DFT results

When orthorhombic Fe$_4$PtNi [Cmmm, No. 65] is calculated with MVS, the net spin moment is 2.09 Bohr magnetons per atom.
When orthorhombic NbWMoCo$_5$ [Amm2, No. 38] is calculated with PBEsol+DMFT, the calculated E$_g$ is 0.00 eV.